Simulation summary

Calculations on Zr7N (space group No. 176) (spin-restricted) with r2SCAN yield an average volume per atom of 20.8 Å³ per atom.
Calculations on Cu2ZnSi4CO12F2 (space group P-1) with r2SCAN+U+rVV10 yield an average volume per atom of 12.1 Å³ per atom.
Calculations on Fe15Ni17 (space group No. 166) with PBEsol yield a largest local moment of 2.53 μB, a magnetic polarization J of 1.67 T, an unsigned degree of spin polarisation at EF of 70 % and an energy of the lowest non-ferromagnetic order relative to the ferromagnetic state of 21 meV per magnetic atom.
Calculations on Sc2MoN (space group Pmm2) with r2SCAN yield an average volume per atom of 15.4 Å³ per atom.
With r2SCAN+U+rVV10, we obtain for FeNb2O7 (space group No. 1) an average volume per atom of 13.3 Å³ per atom.
Calculations on YCoC (space group No. 63) with r2SCAN yield a mass density of 5.47 g/cm^3, a cohesive energy Ec of 5.67 eV/atom and a D(EF) of 0.339 per eV per atom.
With r2SCAN, we obtain for a (210)-oriented Fe3CoAl4 surface (space group No. 65) a work function φ of 4.70 eV.
With the learned potential PET-MAD, at its own relaxed structure and not DFT's, we obtain for Ba2LuO5 (space group P1) a volume V after geometry optimisation with a machine-learned force field of 17.11 Å³ per atom, a MLFF-predicted E_form after MLFF relaxation of -2.652 eV/atom and a ΔE_MLIP vs. competing phases (all phases MLIP-relaxed) of 108 meV/atom.
With HSE06, we obtain for Bi2Be3Cl12 (space group Amm2) a computed direct gap Eg^dir of 3.08 eV.
With r2SCAN, we obtain for a (2-1-12)-oriented CaMg5Zn3P6 surface (space group No. 157) a surface energy γ of 0.76 J/m^2.
Calculations on Li2BON (space group Pmmn) with r2SCAN yield a net magnetic moment μ of 0.00 μB/atom.
With G0W0 from HSE06, we obtain for GaTe3Cl4 (space group No. 1) (start: HSE06) a smallest direct quasiparticle gap from G0W0 on top of HSE06 of 2.70 eV and a G0W0 offset of the lowest direct gap above the band gap (HSE06 starting point) of 0.00 eV.
Calculations on YMnInO5 (space group No. 8) with r2SCAN+U yield an average volume per atom of 11.8 Å³ per atom.
Calculations on Zn2NCl (space group No. 33) with HSE06 yield a heat of formation of -0.56 eV/atom.
Calculations on Ca3Sb (space group No. 139) with r2SCAN yield a largest local moment of 0.13 μB, a magnetic polarization J of 0.00 T, an unsigned degree of spin polarisation at EF of 97 % and an energy of the lowest non-ferromagnetic order relative to the ferromagnetic state of 66 meV per magnetic atom.
With r2SCAN, we obtain for the (001) surface of Rb3Na2SiP3 (space group P21/c) a surface energy γ of 0.14 J/m^2.
Calculations on Ba2SrAl2N4 (space group No. 34) with r2SCAN yield a heat of formation of -1.14 eV/atom.
Calculations on FrNdPo2 (space group No. 194) with r2SCAN+rVV10 (remark: 4f moments left out) yield a net magnetic moment μ of 0.00 μB/atom.
Calculations on Fr3NaPt2Sb4 (space group No. 38) with r2SCAN+rVV10 yield an average volume per atom of 37.4 Å³ per atom.
With HSE06, we obtain for BaRuF6 (space group R-3) a computed bandgap of 2.41 eV.
With r2SCAN, we obtain for PdSnGe (space group No. 64) an average volume per atom of 19.6 Å³ per atom.
With r2SCAN+rVV10, we obtain for RuIrO5 (space group P-1) a heat of formation of -0.93 eV/atom.
Calculations on CaBi(PO4)Cl2 (space group No. 2) with r2SCAN+rVV10 yield a mass density of 4.26 g/cm^3, an E_hull (compound itself excluded from the hull) of 46 meV/atom and a cohesive energy Ec of 4.83 eV/atom.
With the learned potential PET-MAD, at its own relaxed structure and not DFT's, we obtain for Y2Ge (space group No. 162) a volume V after geometry optimisation with a machine-learned force field of 26.31 Å³ per atom, a MLFF-predicted E_form after MLFF relaxation of -0.777 eV/atom and a ΔE_MLIP vs. competing phases (all phases MLIP-relaxed) of 63 meV/atom.
With PBEsol+DMFT at 600 K with a fixed double counting, paramagnetic, we obtain for LiCr4Se5 (space group I4/m) a band gap of the paramagnetic state from DMFT of 0.0 eV, a largest DMFT instantaneous on-site magnetic moment (z component) of 3.99 μB and a largest long-lived local moment along one axis in paramagnetic DMFT of 3.85 μB.
With r2SCAN, we obtain for SrRhCu (space group Imma) a shear modulus G of 33 GPa and an E-modulus of 89 GPa.
With r2SCAN+rVV10, we obtain for GaNbMoO7 (space group No. 156) a mass density of 4.19 g/cm^3, an E_hull (compound itself excluded from the hull) of 209 meV/atom and a cohesive energy Ec of 5.78 eV/atom.
With r2SCAN+rVV10, we obtain for Cu2Sn3SiN4 (space group P-1) a net magnetic moment μ of 0.00 μB/atom.
With r2SCAN, we obtain for Cd3Cr9S16 (space group No. 115) a largest local moment of 3.25 μB, a magnetic polarization J of 0.61 T and an energy of the lowest non-ferromagnetic order relative to the ferromagnetic state of 11.5 meV per magnetic atom.
With r2SCAN+U, we obtain for YPtCrO5 (space group No. 33) a heat of formation of -2.29 eV/atom.
Calculations on Mn2O2(SO4) (space group No. 160) with r2SCAN+U (remark: the magnetic order is undecided) yield a net magnetic moment μ of 0.89 μB/atom.
Calculations on CuGa3O6 (space group Ia-3) with r2SCAN yield a net magnetic moment μ of 0.00 μB/atom.